crystal	space group	functional	result
monoclinic SrIrSb	C2/m, No. 12	r²SCAN+rVV10	electric field gradient V_zz at Ir 28.0 ×10²¹ V/m²; Ir-site field-gradient asymmetry parameter 0.63
orthorhombic MgAg3Au2	Cmmm, No. 65	r²SCAN	electric field gradient V_zz at Au -4.43 ×10²¹ V/m²; Au-site field-gradient asymmetry parameter 0.49
orthorhombic CoPt3	Imm2, No. 44	r²SCAN	electric field gradient V_zz at Co 0.50 ×10²¹ V/m²; Co-site field-gradient asymmetry parameter 0.32; modulus of the cobalt nuclear quadrupole coupling e²Qq/h 5.04 MHz; highest NQR transition frequency for Co 1.07 MHz
orthorhombic Co4Ir	Imma, No. 74	r²SCAN	electric field gradient V_zz at Ir 5.01 ×10²¹ V/m²; Ir-site field-gradient asymmetry parameter 0.02; modulus of the iridium nuclear quadrupole coupling e²Qq/h 98.8 MHz; highest NQR transition frequency for Ir 49.4 MHz
tetragonal Nb2Ir2InSb	I-42d, No. 122	r²SCAN	electric field gradient V_zz at Ir 6.49 ×10²¹ V/m²; Ir-site field-gradient asymmetry parameter 0.84
orthorhombic SmIrIn2	Cmcm, No. 63	r²SCAN	electric field gradient V_zz at Ir 11.5 ×10²¹ V/m²; Ir-site field-gradient asymmetry parameter 0.71; modulus of the iridium nuclear quadrupole coupling e²Qq/h 227 MHz; highest NQR transition frequency for Ir 122 MHz
Zr2Pd5Pt	Pbam	r²SCAN	electric field gradient V_zz at Pt -16.4 ×10²¹ V/m²; Pt-site field-gradient asymmetry parameter 0.15
rhombohedral HgIn4SnS8	R3m, No. 160	r²SCAN	electric field gradient V_zz at Hg 2.66 ×10²¹ V/m²; Hg-site field-gradient asymmetry parameter 0.00; modulus of the mercury nuclear quadrupole coupling e²Qq/h 24.9 MHz; highest NQR transition frequency for Hg 12.5 MHz